[DFT-HSE06] Cu2SbTe3 (space group Cc), (010) surface, 14.7 Å film: mean density of states in a window of roughly ±0.2 eV centred on E_F = 0.336 states/eV per atom
[DFT-HSE06] (11-20)-oriented CuSr surface (space group R-3m), 6.4 Å thick film: mean density of states in a window of roughly ±0.2 eV centred on E_F = 0.540 states/eV per atom
[DFT (LDA)] AlGa3Zr3, (100) thin film, thickness: approx. 10 Å, indexing: ordered cell, substitution: Cd for outermost Al: mean density of states in a window of roughly ±0.2 eV centred on E_F = 0.654 states/eV per atom
[SCAN+rVV10] (001)-oriented MoNbSi surface (space group Pnma), 16.1 Å thick film: mean density of states in a window of roughly ±0.2 eV centred on E_F = 0.737 states/eV per atom
[SG4] (110)-oriented AlCuRhSc surface (space group F-43m), 6.5 Å thick film: mean density of states in a window of roughly ±0.2 eV centred on E_F = 0.629 states/eV per atom
[DFT-r2SCAN] CaAg2Ga2 (space group P4/nmm), (100) surface, 4.3 Å film (remark: doubtful): mean density of states in a window of roughly ±0.2 eV centred on E_F = 0.617 states/eV per atom
[WC] (110)-oriented N2YZr surface (space group P4/mmm), 4.7 Å thick film: mean density of states in a window of roughly ±0.2 eV centred on E_F = 0.408 states/eV per atom
[vdW-DF2] La3Rh2PtSn3 (space group P-62m): mean density of states in a window of roughly ±0.2 eV centred on E_F = 0.624 states/eV per atom